crystal; space group; theory; result
LiY2Si2(201) surface; P4/mbm, #127; r2SCAN meta-GGA; surface energy 1.15 J/m²
Cu2Ga2TeSe3; C2, #5; r²SCAN+rVV10; net moment 0.00 μB per atom
Li2PbSiO4; I-42m; HSE06 hybrid DFT; calculated band gap 4.43 eV
Hg8Cd3MnTe12; P1; r²SCAN+rVV10; "largest atomic moment 4.35 μB; magnetisation 0.00 T; lead of parallel spins over the best other order -7 meV per magnetic atom"